Simulation summary

clean (110) surface of RuAl, surface Ru atom (bonded to 6 Al and 4 Ru, and to C of the adsorbate; 0.1 Å above the adsorbate-free surface's top heavy atom) beside reacted GaMe3 (split into CH3Ga (on Ru), CH3 (on Ru) and CH3 (on Al and Ru)), areal coverage of 1.00 per square nanometer
functional: r2SCAN ΔSCF on r2SCAN+rVV10 geometries
remark: its lab check passed, but had no case like this; other products may be lower
ruthenium 3d5/2 core-electron binding energy shift (ΔCEBE) from the same level in the substrate: 0.13 eV
Ru 3d5/2 initial-state shift vs. the substrate line: 0.22 eV
Ru 3d5/2 core-level shift from the substrate line (final-state part only): -0.09 eV